Simulation summary

With r²SCAN, we obtain for an O atom (bonded to 2 In and 1 Ga; 3.45 Å from the defect) at interstitial H (charge -1; as H on metal; nearest metals Ga at 1.6 Å, In at 2.5 Å, Ga at 3.0 Å, Ga at 3.2 Å and Ga at 3.5 Å) in amorphous oxide of In and Ga in the atomic ratio 1:5 (remark: not checked against measurements; a learned potential made the glass; usually not the lowest form at this charge; without the cell's charged background, about 0.2 eV higher per unit of positive charge; with the core hole its sign may differ) an O 1s XPS binding energy shift (initial-state approximation) referenced to the mean of all O sites in the defect-free film of -0.59 eV and a defect-induced initial-state shift in the O 1s binding energy of the same atom of 0.05 eV.
With r²SCAN, we obtain for an O atom (bonded to 3 In, 1 Ga and 1 Zn; to 3 In and 1 Ga without the defect; 3.95 Å from the defect) at interstitial H (charge -1; as H on metal; nearest metals In at 1.9 Å, In at 2.0 Å, Zn at 3.3 Å, Zn at 3.3 Å and Ga at 3.3 Å) in non-crystalline InGaZnO4 (remark: not checked against measurements; a learned potential made the glass; usually not the lowest form at this charge; without the cell's charged background, about 0.2 eV higher per unit of positive charge; with the core hole its sign may differ) an O 1s XPS binding energy shift (initial-state approximation) referenced to the mean of all O sites in the defect-free film of -0.35 eV and a defect-induced initial-state shift in the O 1s binding energy of the same atom of -0.14 eV.
Calculations on an O atom (bonded to 3 In and 1 Zn; 3.30 Å from the defect) at interstitial H (charge +1; as a hydroxyl; nearest metals In at 2.6 Å, In at 2.7 Å, In at 2.8 Å, Ga at 2.8 Å and In at 2.9 Å) in amorphous In-Ga-Zn oxide (In:Ga:Zn = 3:1:2) with r²SCAN (remark: not checked against measurements; a learned potential made the glass; without the cell's charged background, about 0.2 eV higher per unit of positive charge; with the core hole its sign may differ) yield an O 1s XPS binding energy shift (initial-state approximation) referenced to the mean of all O sites in the defect-free film of 0.09 eV and a defect-induced initial-state shift in the O 1s binding energy of the same atom of 0.36 eV.
With r²SCAN, we obtain for an O atom (bonded to 3 In; 3.94 Å from the defect) at interstitial H (charge -1; as H on metal; nearest metals In at 1.8 Å, In at 1.9 Å, In at 2.8 Å, In at 2.9 Å and In at 3.5 Å) in non-crystalline In2O3 (remark: not checked against measurements; a learned potential made the glass; usually not the lowest form at this charge; without the cell's charged background, about 0.2 eV higher per unit of positive charge; with the core hole its sign may differ) an O 1s XPS binding energy shift (initial-state approximation) referenced to the mean of all O sites in the defect-free film of -0.23 eV and a defect-induced initial-state shift in the O 1s binding energy of the same atom of 0.29 eV.
With r²SCAN, we obtain for an O atom (bonded to 2 In and 1 Ga; 3.81 Å from the defect) at an O vacancy (charge 0; the missing O was bonded to 3 In and 1 Ga; nearest metals Ga at 1.7 Å, In at 2.2 Å, In at 2.5 Å, In at 2.6 Å and Zn at 3.1 Å) in amorphous In-Ga-Zn oxide (In:Ga:Zn = 1:3:2) (remark: not checked against measurements; a learned potential made the glass; with the core hole its sign may differ) an O 1s XPS binding energy shift (initial-state approximation) referenced to the mean of all O sites in the defect-free film of 0.02 eV and a defect-induced initial-state shift in the O 1s binding energy of the same atom of 0.04 eV.
With r²SCAN, we obtain for an O atom (bonded to 4 In; 2.89 Å from the defect) at interstitial H (charge -1; as a hydroxyl; nearest metals In at 2.6 Å, Ga at 2.7 Å, In at 2.7 Å, In at 2.7 Å and In at 2.8 Å) in a-In–Ga–Zn–O with cation ratio In:Ga:Zn = 10:1:1 (remark: not checked against measurements; a learned potential made the glass; it may ionize in a larger cell; metals trap two of the electrons, and in HSE06 such forms are almost never as stable as charge +1; without the cell's charged background, about 0.2 eV higher per unit of positive charge; with the core hole its sign may differ) an O 1s XPS binding energy shift (initial-state approximation) referenced to the mean of all O sites in the defect-free film of 0.41 eV and a defect-induced initial-state shift in the O 1s binding energy of the same atom of -0.06 eV.
With r²SCAN, we obtain for an O atom (bonded to 3 In and 1 Zn; 3.78 Å from the defect) at an O vacancy holding one H (charge +1; as H on metal; the missing O was bonded to 1 In, 1 Ga and 1 Zn; nearest metals Ga at 1.8 Å, In at 2.3 Å, Zn at 2.6 Å, Ga at 3.3 Å and Zn at 3.5 Å) in a-In–Ga–Zn–O with cation ratio In:Ga:Zn = 2:1:1 (remark: not checked against measurements; a learned potential made the glass; without the cell's charged background, about 0.2 eV higher per unit of positive charge; with the core hole its sign may differ) an O 1s XPS binding energy shift (initial-state approximation) referenced to the mean of all O sites in the defect-free film of 0.20 eV and a defect-induced initial-state shift in the O 1s binding energy of the same atom of 0.01 eV.
With r²SCAN, we obtain for an O atom (bonded to 1 Ga and 2 Zn; 3.94 Å from the defect) at an O vacancy holding one H (charge +1; as H on metal; the missing O was bonded to 1 In, 1 Ga and 1 Zn; nearest metals Ga at 1.6 Å, In at 2.1 Å, Zn at 2.4 Å, Zn at 3.2 Å and Zn at 3.3 Å) in a-In–Ga–Zn–O with cation ratio In:Ga:Zn = 1:1:2 (remark: not checked against measurements; a learned potential made the glass; without the cell's charged background, about 0.2 eV higher per unit of positive charge; with the core hole its sign may differ) an O 1s XPS binding energy shift (initial-state approximation) referenced to the mean of all O sites in the defect-free film of -0.54 eV and a defect-induced initial-state shift in the O 1s binding energy of the same atom of -0.03 eV.
Calculations on an O atom (neighbours Ga at 1.83 Å (which has 4 O), In at 2.11 Å (6 O), In at 2.12 Å (5 O); 2.74 Å from the defect) at an O vacancy holding one H (charge +1; as H on metal; the missing O was bonded to 2 In and 1 Ga; nearest metals Ga at 1.7 Å, In at 2.1 Å, In at 2.8 Å, Ga at 3.1 Å and Ga at 3.2 Å) in amorphous oxide of In and Ga in the atomic ratio 1:1 with r²SCAN (remark: not checked against measurements; a learned potential made the glass; without the cell's charged background, about 0.2 eV higher per unit of positive charge; with the core hole its sign may differ) yield an O 1s XPS binding energy shift (initial-state approximation) referenced to the mean of all O sites in the defect-free film of 0.03 eV and a defect-induced initial-state shift in the O 1s binding energy of the same atom of 0.32 eV.
Calculations on an O atom (bonded to 3 In and 1 Zn; 3.02 Å from the defect) at interstitial H (charge +1; as a hydroxyl; nearest metals Zn at 2.4 Å, Zn at 2.5 Å, In at 2.6 Å, In at 2.7 Å and In at 2.9 Å) in amorphous In-Zn oxide (In:Zn = 2:1) with r²SCAN (remark: not checked against measurements; a learned potential made the glass; without the cell's charged background, about 0.2 eV higher per unit of positive charge; with the core hole its sign may differ) yield an O 1s XPS binding energy shift (initial-state approximation) referenced to the mean of all O sites in the defect-free film of -0.04 eV and a defect-induced initial-state shift in the O 1s binding energy of the same atom of 0.07 eV.
With r²SCAN, we obtain for an O atom (bonded to 1 In and 2 Ga; 2.55 Å from the defect) at interstitial H (charge +1; as a hydroxyl; nearest metals Ga at 2.6 Å, In at 2.6 Å, Ga at 2.7 Å, In at 2.8 Å and In at 3.0 Å) in a-In–Ga–Zn–O with cation ratio In:Ga:Zn = 2:3:1 (remark: not checked against measurements; a learned potential made the glass; without the cell's charged background, about 0.2 eV higher per unit of positive charge; with the core hole its sign may differ) an O 1s XPS binding energy shift (initial-state approximation) referenced to the mean of all O sites in the defect-free film of -0.23 eV and a defect-induced initial-state shift in the O 1s binding energy of the same atom of -0.28 eV.
With r²SCAN, we obtain for an O atom (bonded to 2 In and 2 Zn; 2.36 Å from the defect) at interstitial H (charge -1; as H on metal; nearest metals Zn at 1.6 Å, In at 2.1 Å, In at 2.3 Å, Zn at 2.6 Å and Zn at 3.1 Å) in amorphous oxide of In and Zn in the atomic ratio 1:1 (remark: not checked against measurements; a learned potential made the glass; usually not the lowest form at this charge; includes a lasting rearrangement of the glass; without the cell's charged background, about 0.2 eV higher per unit of positive charge; with the core hole its sign may differ) an O 1s XPS binding energy shift (initial-state approximation) referenced to the mean of all O sites in the defect-free film of 0.13 eV and a defect-induced initial-state shift in the O 1s binding energy of the same atom of -0.10 eV.
Calculations on an O atom (bonded to 3 Ga; to 1 In and 3 Ga without the defect; 3.33 Å from the defect) at interstitial H (charge -1; as a hydroxyl; nearest metals Ga at 2.6 Å, In at 2.7 Å, In at 2.8 Å, In at 2.9 Å and Zn at 2.9 Å) in a-In–Ga–Zn–O with cation ratio In:Ga:Zn = 1:4:1 with r²SCAN (remark: not checked against measurements; a learned potential made the glass; metals trap two of the electrons, and in HSE06 such forms are almost never as stable as charge +1; includes a lasting rearrangement of the glass; without the cell's charged background, about 0.2 eV higher per unit of positive charge; with the core hole its sign may differ) yield an O 1s XPS binding energy shift (initial-state approximation) referenced to the mean of all O sites in the defect-free film of 0.44 eV and a defect-induced initial-state shift in the O 1s binding energy of the same atom of -0.09 eV.
Calculations on an O atom (bonded to 1 Ga and 3 Zn; 3.95 Å from the defect) at an O vacancy holding one H (charge -1; as H on metal; the missing O was bonded to 2 Ga and 2 Zn; nearest metals Ga at 1.3 Å, Zn at 1.8 Å, Zn at 2.0 Å, Zn at 3.1 Å and Ga at 3.6 Å) in a-In–Ga–Zn–O with cation ratio In:Ga:Zn = 1:3:6 with r²SCAN (remark: not checked against measurements; a learned potential made the glass; metals trap two of the electrons, and in HSE06 such forms are almost never as stable as charge +1; includes a lasting rearrangement of the glass; without the cell's charged background, about 0.2 eV higher per unit of positive charge; with the core hole its sign may differ) yield an O 1s XPS binding energy shift (initial-state approximation) referenced to the mean of all O sites in the defect-free film of -0.17 eV and a defect-induced initial-state shift in the O 1s binding energy of the same atom of -0.16 eV.
With r²SCAN, we obtain for an O atom (bonded to 1 In, 1 Ga and 1 Zn; 1.67 Å from the defect) at interstitial H (charge -1; as a hydroxyl; nearest metals Ga at 2.4 Å, Zn at 2.6 Å, Zn at 2.8 Å, In at 2.9 Å and Ga at 3.0 Å) in amorphous In-Ga-Zn oxide (In:Ga:Zn = 4:2:3) (remark: not checked against measurements; a learned potential made the glass; metals trap two of the electrons, and in HSE06 such forms are almost never as stable as charge +1; without the cell's charged background, about 0.2 eV higher per unit of positive charge; with the core hole its sign may differ) an O 1s XPS binding energy shift (initial-state approximation) referenced to the mean of all O sites in the defect-free film of 0.45 eV and a defect-induced initial-state shift in the O 1s binding energy of the same atom of 0.69 eV.
Calculations on an O atom (bonded to 1 In and 2 Ga; to 2 In and 2 Ga without the defect; 3.04 Å from the defect) at an O vacancy (charge 0; the missing O was bonded to 1 In, 1 Ga and 2 Zn; nearest metals Zn at 1.6 Å, Ga at 1.8 Å, Zn at 1.8 Å, In at 2.9 Å and Zn at 3.4 Å) in amorphous In-Ga-Zn oxide (In:Ga:Zn = 2:1:2) with r²SCAN (remark: not checked against measurements; a learned potential made the glass; with the core hole its sign may differ) yield an O 1s XPS binding energy shift (initial-state approximation) referenced to the mean of all O sites in the defect-free film of 0.09 eV and a defect-induced initial-state shift in the O 1s binding energy of the same atom of 0.18 eV.
With r²SCAN, we obtain for an O atom (bonded to 2 In and 2 Zn; 3.81 Å from the defect) at an O vacancy (charge +2; the missing O was bonded to 2 In and 2 Zn; nearest metals Zn at 1.8 Å, Zn at 2.4 Å, In at 2.6 Å, Zn at 2.6 Å and In at 2.7 Å) in amorphous In-Zn oxide (In:Zn = 1:3) (remark: not checked against measurements; a learned potential made the glass; without the cell's charged background, about 0.2 eV higher per unit of positive charge; with the core hole its sign may differ) an O 1s XPS binding energy shift (initial-state approximation) referenced to the mean of all O sites in the defect-free film of -0.09 eV and a defect-induced initial-state shift in the O 1s binding energy of the same atom of 0.00 eV.
Calculations on an O atom (bonded to 2 In, 1 Ga and 1 Zn; 2.91 Å from the defect) at interstitial H (charge -1; as H on metal; nearest metals In at 1.8 Å, Ga at 2.4 Å, Zn at 2.6 Å, Zn at 2.7 Å and Ga at 3.3 Å) in a-In–Ga–Zn–O with cation ratio In:Ga:Zn = 1:1:4 with r²SCAN (remark: not checked against measurements; a learned potential made the glass; usually not the lowest form at this charge; without the cell's charged background, about 0.2 eV higher per unit of positive charge; with the core hole its sign may differ) yield an O 1s XPS binding energy shift (initial-state approximation) referenced to the mean of all O sites in the defect-free film of 0.43 eV and a defect-induced initial-state shift in the O 1s binding energy of the same atom of -0.06 eV.
Calculations on an O atom (neighbours Ga at 1.84 Å (which has 4 O), Zn at 1.98 Å (4 O), Zn at 2.04 Å (4 O), Zn at 2.21 Å (4 O)) in amorphous oxide of Ga and Zn in the atomic ratio 1:1 (defect-free, quenched sample 1) with r²SCAN (remark: not checked against measurements; a learned potential made the glass) yield an O 1s XPS binding energy shift (initial-state approximation) referenced to the mean of all O sites in the defect-free film of 0.20 eV.
With r²SCAN, we obtain for an O atom (bonded to 3 In and 1 Zn; 3.08 Å from the defect) at an O vacancy holding two H (charge 0; as two H on metals; the missing O was bonded to 3 In and 1 Zn; nearest metals In at 1.9 Å, In at 2.5 Å, In at 2.5 Å, Zn at 2.6 Å and In at 3.6 Å) in a-In–Ga–Zn–O with cation ratio In:Ga:Zn = 5:1:3 (remark: not checked against measurements; a learned potential made the glass; with the core hole its sign may differ) an O 1s XPS binding energy shift (initial-state approximation) referenced to the mean of all O sites in the defect-free film of 0.46 eV and a defect-induced initial-state shift in the O 1s binding energy of the same atom of 0.37 eV.
Calculations on an O atom (bonded to 2 Ga and 1 Zn; 3.22 Å from the defect) at an O vacancy holding two H (charge +2; as one H on metal and a hydroxyl; the missing O was bonded to 1 Ga and 3 Zn; nearest metals Zn at 1.8 Å, Zn at 1.9 Å, Zn at 2.1 Å, Ga at 2.4 Å and In at 3.4 Å) in a-In–Ga–Zn–O with cation ratio In:Ga:Zn = 1:2:1 with r²SCAN (remark: not checked against measurements; a learned potential made the glass; without the cell's charged background, about 0.2 eV higher per unit of positive charge; with the core hole its sign may differ) yield an O 1s XPS binding energy shift (initial-state approximation) referenced to the mean of all O sites in the defect-free film of 0.37 eV and a defect-induced initial-state shift in the O 1s binding energy of the same atom of 0.01 eV.
Calculations on an O atom (bonded to 1 In, 1 Ga and 2 Zn; 2.82 Å from the defect) at interstitial H (charge -1; as H on metal; nearest metals Zn at 1.7 Å, In at 2.0 Å, In at 2.6 Å, Zn at 3.0 Å and Ga at 3.1 Å) in a-In–Ga–Zn–O with cation ratio In:Ga:Zn = 5:1:6 with r²SCAN (remark: not checked against measurements; a learned potential made the glass; usually not the lowest form at this charge; without the cell's charged background, about 0.2 eV higher per unit of positive charge; with the core hole its sign may differ) yield an O 1s XPS binding energy shift (initial-state approximation) referenced to the mean of all O sites in the defect-free film of 0.58 eV and a defect-induced initial-state shift in the O 1s binding energy of the same atom of 0.44 eV.
With r²SCAN, we obtain for an O atom (bonded to 3 Ga; 3.12 Å from the defect) at an O vacancy (charge +2; the missing O was bonded to 3 Ga; nearest metals Ga at 2.4 Å, Ga at 2.4 Å, Ga at 3.0 Å, Ga at 3.2 Å and Ga at 3.5 Å) in non-crystalline Ga2O3 (remark: not checked against measurements; a learned potential made the glass; includes a lasting rearrangement of the glass; without the cell's charged background, about 0.2 eV higher per unit of positive charge; with the core hole its sign may differ) an O 1s XPS binding energy shift (initial-state approximation) referenced to the mean of all O sites in the defect-free film of 0.47 eV and a defect-induced initial-state shift in the O 1s binding energy of the same atom of 0.50 eV.
With r²SCAN, we obtain for an O atom (bonded to 1 In and 2 Zn; 2.94 Å from the defect) at interstitial H (charge -1; as H on metal; nearest metals Ga at 1.7 Å, Zn at 2.0 Å, Zn at 2.4 Å, Zn at 2.8 Å and Zn at 3.2 Å) in a-In–Ga–Zn–O with cation ratio In:Ga:Zn = 2:1:3 (remark: not checked against measurements; a learned potential made the glass; usually not the lowest form at this charge; without the cell's charged background, about 0.2 eV higher per unit of positive charge; with the core hole its sign may differ) an O 1s XPS binding energy shift (initial-state approximation) referenced to the mean of all O sites in the defect-free film of -0.75 eV and a defect-induced initial-state shift in the O 1s binding energy of the same atom of 0.09 eV.
Calculations on an O atom (bonded to 3 Ga; 3.71 Å from the defect) at interstitial H (charge -1; as a hydroxyl; nearest metals Ga at 2.3 Å, Zn at 2.4 Å, Ga at 2.5 Å, Ga at 2.6 Å and Ga at 2.7 Å) in amorphous oxide of Ga and Zn in the atomic ratio 5:1 with r²SCAN (remark: not checked against measurements; a learned potential made the glass; metals trap two of the electrons, and in HSE06 such forms are almost never as stable as charge +1; includes a lasting rearrangement of the glass; without the cell's charged background, about 0.2 eV higher per unit of positive charge; with the core hole its sign may differ) yield an O 1s XPS binding energy shift (initial-state approximation) referenced to the mean of all O sites in the defect-free film of -0.39 eV and a defect-induced initial-state shift in the O 1s binding energy of the same atom of 0.03 eV.
Calculations on an O atom (bonded to 3 Ga; 3.47 Å from the defect) at interstitial H (charge -1; as a hydroxyl; nearest metals Ga at 2.7 Å, In at 2.7 Å, In at 2.8 Å, In at 2.9 Å and In at 3.1 Å) in a-In–Ga–Zn–O with cation ratio In:Ga:Zn = 2:2:1 with r²SCAN (remark: not checked against measurements; a learned potential made the glass; metals trap two of the electrons, and in HSE06 such forms are almost never as stable as charge +1; without the cell's charged background, about 0.2 eV higher per unit of positive charge; with the core hole its sign may differ) yield an O 1s XPS binding energy shift (initial-state approximation) referenced to the mean of all O sites in the defect-free film of 0.13 eV and a defect-induced initial-state shift in the O 1s binding energy of the same atom of 0.13 eV.
With r²SCAN, we obtain for an O atom (bonded to 4 In; 2.90 Å from the defect) at interstitial H (charge +1; as a hydroxyl; nearest metals In at 2.6 Å, In at 2.6 Å, Ga at 2.8 Å, In at 2.8 Å and In at 3.2 Å) in amorphous oxide of In and Ga in the atomic ratio 3:1 (remark: not checked against measurements; a learned potential made the glass; includes a lasting rearrangement of the glass; without the cell's charged background, about 0.2 eV higher per unit of positive charge; with the core hole its sign may differ) an O 1s XPS binding energy shift (initial-state approximation) referenced to the mean of all O sites in the defect-free film of -0.11 eV and a defect-induced initial-state shift in the O 1s binding energy of the same atom of 0.11 eV.